Simulation summary

Crystal	Space group	Functional	Remark	Result
orthorhombic Sn7Ti3O20	Cmmm, #65	DFT (r2SCAN)	-	stiffness coefficient c11 441 GPa; stiffness coefficient c12 12.9 GPa; stiffness coefficient c13 157 GPa; stiffness coefficient c22 436 GPa; stiffness coefficient c23 156 GPa; stiffness coefficient c33 443 GPa
monoclinic potassium lutetium double phosphate	P21/m, #11	DFT (r2SCAN)	-	stiffness coefficient c46 13.0 GPa
triclinic C9H10NO12Tb	P-1, #2	r²SCAN+rVV10	-	stiffness coefficient c44 17.0 GPa; stiffness coefficient c55 12.2 GPa; stiffness coefficient c66 12.6 GPa; stiffness coefficient c14 5.6 GPa; stiffness coefficient c15 3.5 GPa; stiffness coefficient c16 7.8 GPa
triclinic C12H10Cl2N2O4Pd	P-1, #2	r²SCAN+rVV10	-	stiffness coefficient c24 30.6 GPa; stiffness coefficient c25 -14.5 GPa; stiffness coefficient c26 -5.6 GPa; stiffness coefficient c34 41.6 GPa; stiffness coefficient c35 -15.4 GPa; stiffness coefficient c36 -8.9 GPa
monoclinic Na2CuN4O12	P21/c, #14	DFT (r2SCAN)	-	stiffness coefficient c11 34.7 GPa; stiffness coefficient c12 16.2 GPa; stiffness coefficient c13 12.3 GPa; stiffness coefficient c22 42.9 GPa; stiffness coefficient c23 20.6 GPa; stiffness coefficient c33 46.5 GPa
orthorhombic Y3LaS4	Cmmm, #65	DFT (r2SCAN)	-	stiffness coefficient c44 25.9 GPa; stiffness coefficient c55 99.7 GPa; stiffness coefficient c66 22.9 GPa
monazite-type lanthanum chromate(V)	-	r²SCAN+U	-	stiffness coefficient c46 -10.4 GPa
orthorhombic NbLa3O7	Pnma, #62	DFT (r2SCAN)	-	stiffness coefficient c11 224 GPa; stiffness coefficient c12 114 GPa; stiffness coefficient c13 57.4 GPa; stiffness coefficient c22 244 GPa; stiffness coefficient c23 81.3 GPa; stiffness coefficient c33 118 GPa
monoclinic Ba2YbB2O6Cl	P21/m, #11	DFT (r2SCAN)	-	stiffness coefficient c44 29.2 GPa; stiffness coefficient c55 27.7 GPa; stiffness coefficient c66 42.5 GPa; stiffness coefficient c15 -12.3 GPa; stiffness coefficient c25 -9.6 GPa; stiffness coefficient c35 -7.5 GPa
Mn3SnO6	Pc	r²SCAN+U	-	stiffness coefficient c11 278 GPa; stiffness coefficient c12 120 GPa; stiffness coefficient c13 95.4 GPa; stiffness coefficient c22 358 GPa; stiffness coefficient c23 104 GPa; stiffness coefficient c33 163 GPa
cubic SnAu6Sr2	Fm-3m, #225	DFT (r2SCAN)	-	stiffness coefficient c11 106 GPa; stiffness coefficient c12 56.7 GPa; stiffness coefficient c44 6.7 GPa
rhombohedral AlTeS2	R-3m, #166	DFT (r2SCAN)	elastically unstable	stiffness coefficient c11 92.3 GPa; stiffness coefficient c12 78.4 GPa; stiffness coefficient c13 30.7 GPa; stiffness coefficient c33 246 GPa; stiffness coefficient c44 1.9 GPa; stiffness coefficient c14 5.1 GPa
Sr2Al3O6F	P-1	DFT (r2SCAN)	-	stiffness coefficient c11 133 GPa; stiffness coefficient c12 54.9 GPa; stiffness coefficient c13 57.5 GPa; stiffness coefficient c22 150 GPa; stiffness coefficient c23 52.8 GPa; stiffness coefficient c33 174 GPa
orthorhombic Pd3Te2	Cmcm, #63	DFT (r2SCAN)	-	stiffness coefficient c44 25.2 GPa; stiffness coefficient c55 25.8 GPa; stiffness coefficient c66 20.3 GPa
monoclinic ZnZr5	C2/m, #12	DFT (r2SCAN)	-	stiffness coefficient c44 45.9 GPa; stiffness coefficient c55 38.6 GPa; stiffness coefficient c66 55.8 GPa; stiffness coefficient c15 3.0 GPa; stiffness coefficient c25 -8.5 GPa; stiffness coefficient c35 4.3 GPa
cubic Zr2AgS4	Fd-3m, #227	DFT (r2SCAN)	-	stiffness coefficient c11 102 GPa; stiffness coefficient c12 71.4 GPa; stiffness coefficient c44 24.5 GPa